{"compound": "Mg2Si", "space_group": "Fm-3m", "system": "(311) surface, 17.2 Å film", "method": "rSCAN", "remark": "doubtful: it includes the strain energy of another functional's geometry", "surface energy γ [J/m^2]": 1.29}
{"compound": "InAl₂As₃(100) slab", "space_group": "#36", "system": "d_slab = 12.3 Å", "method": "r²SCAN", "surface energy γ [J/m^2]": 0.73}
{"compound": "MgSnSi₂O₆(001) slab", "space_group": "#15", "system": "d_slab = 10.3 Å", "method": "LDA", "remark": "doubtful: it includes the strain energy of another functional's geometry", "surface energy γ [J/m^2]": 0.93}
{"compound": "AgSn₅(010) slab", "space_group": "#65", "system": "d_slab = 22.0 Å", "method": "WC", "remark": "doubtful: it includes the strain energy of another functional's geometry", "surface energy γ [J/m^2]": 0.47}
{"compound": "Sc5Co", "space_group": "C2/m", "system": "(110) surface, 12.4 Å film", "method": "PBEsol", "surface energy γ [J/m^2]": 1.54}
{"compound": "Ba₅Sb₄(001) slab", "space_group": "#64", "system": "d_slab = 18.0 Å", "method": "PET-OMat-S+D3(BJ) (machine-learned potential)", "surface energy γ [J/m^2]": 0.51}
{"compound": "WPt12", "space_group": "Im-3", "system": "(001) surface, 3.7 Å film", "method": "HSE06", "remark": "doubtful: it includes the strain energy of another functional's geometry", "surface energy γ [J/m^2]": 2.08}
{"compound": "BiF₂Cl(001) slab", "space_group": "#63", "system": "d_slab = 10.8 Å", "method": "PBEsol", "surface energy γ [J/m^2]": 0.29}
{"compound": "Y₃PdIn₂Al₃(10-10) slab", "space_group": "#189", "system": "d_slab = 18.5 Å", "method": "HSE06", "remark": "doubtful: it includes the strain energy of another functional's geometry", "surface energy γ [J/m^2]": 1.24}
{"compound": "InAlTe₃(010) slab", "space_group": "#9", "system": "d_slab = 19.3 Å", "method": "PBEsol+D3(BJ)", "remark": "doubtful: it includes the strain energy of another functional's geometry", "surface energy γ [J/m^2]": 0.59}
{"compound": "MgGdAg", "space_group": "P-62m", "system": "(10-10) surface, 13.2 Å film", "method": "PBEsol", "remark": "not the ground state", "surface energy γ [J/m^2]": 1.16}
{"compound": "Ni₃AuSb₈(0001) slab", "space_group": "#148", "system": "d_slab = 3.6 Å", "method": "BEEF-vdW", "remark": "doubtful: it includes the strain energy of another functional's geometry", "surface energy γ [J/m^2]": 0.41}